{"formula": "a-SiO2 (4.1 OH/nm²)", "case": "tetraisopropoxohafnium adsorbed on a full inhibitor layer of acetic acid (bound by AcOH + OH* → C2H3O2* + H2O; 3.4 per nm²), less one molecule per cell,, 1.45 nm² supercell, gas pressure 10 Pa", "xc": "transition-state theory on rev-vdW-DF2//r2SCAN+rVV10", "remark": "not checked against measurements; one patch of a glass that a learned potential made; the slab has a lower form; with estimated vibrations", "log10 of the equilibrium fractional coverage by the intact molecule, ignoring reactions (250 °C)": -3.9}
{"formula": "amorphous InGaZnO4", "case": "In atom (with a share of the trapped electrons; neighbours O at 2.13, 2.16, 2.16 and 2.37 Å; nearest metal Zn at 2.58 Å; 4.56 Å from the defect) at interstitial H (charge -1; as a hydroxyl; nearest metals Ga at 2.5 Å, Ga at 2.5 Å, Zn at 2.6 Å, Zn at 3.0 Å and In at 3.3 Å)", "xc": "LAK ΔSCF on r2SCAN geometries", "remark": "not checked against measurements; a learned potential made the glass; it may ionize in a larger cell; metals trap two of the electrons, and in HSE06 such forms are almost never as stable as charge +1; includes a lasting rearrangement of the glass; without the cell's charged background, about 0.2 eV higher per unit of positive charge", "core-level In 3d binding-energy shift (relative to its element's mean in the defect-free film) [eV]": -0.89}
{"formula": "HCOOH* dissociation into HCO* and OH* on F-precovered Mo(110) (10.7 F/nm²)", "case": "surface cell area 1.12 nm²", "xc": "harmonic transition-state theory on optB88-vdW//rev-vdW-DF2", "remark": "the same calculation in rev-vdW-DF2 missed its lab check on clean surfaces' barriers; the layer rearranges into a higher form than its reference, and a lower one may exist; the layer has a lower arrangement that the search missed; the barrier may be too high, as the path starts above the reactants' lowest state", "log10 of the forward rate constant in s⁻¹ (200 °C)": 8.2, "log10 of the forward rate constant in s⁻¹ (300 °C)": 9.0, "log10 of the forward rate constant in s⁻¹ (400 °C)": 9.6, "log10 of the backward rate constant in s⁻¹ (300 °C, per site at unit coverages)": -4.9}
{"formula": "loss of a C atom from COH* to the Ru(0001) surface, leaving OH* + C*", "xc": "r2SCAN+rVV10//rev-vdW-DF2", "remark": "not checked against measurements", "reaction energy (each species adsorbed separately) [eV]": -0.45}